First-principles data

Pb_i in a-SiN:H ([H] = 20 at.%), charge 0, mean over cells' lowest sites
functional: r2SCAN
remark: this method missed its lab check; the glass is a bond-switching model; the guest binds to a flaw of the glass in some cells
distance from Pb to its nearest atom: 2.21 Å